Task: estimate the r2SCAN+rVV10 result for the etch step *SbH2 + *SbH → *Sb + SbH3(g) (SbH3 forming from SbH2 and a neighbouring SbH; once the site has reacted with 3 HBr) on clean GaSb(110) (periodic slab with a lateral area of 1.58 nm²) (remark: the path doesn't form the gaseous product).
Answer: Sb-H distance at the transition state (a bond that the reaction forms) 1.88 Å, Sb-H distance at the transition state (a bond that the reaction breaks) 2.43 Å, Sb-Ga distance at the transition state (a bond that the reaction breaks, shorter of two) 2.64 Å, Sb-Ga distance at the transition state (a bond that the reaction breaks, longer of two) 2.75 Å and lower bound on the transition state's imaginary frequency 368 cm-1